[optB88-vdW] GaAlIn2P3As (space group Cm, #8) (remark: doubtful: it includes the strain energy of another functional's geometry): alloy formation enthalpy from the Cmm2 parent compounds In2Ga2P3As and In2Al2P3As = 1.047 meV atom⁻¹